First-principles data

crystal & system & theory & remark & ΔE_elec(singlet − triplet) [eV] \\
\hline
gaseous WOI⁺ & triplet, cation of: iodooxotungsten & r²SCAN-D4//ωB97X-D3(BJ) & the singlet is spin-contaminated, so the true gap is probably about twice this & 0.22 \\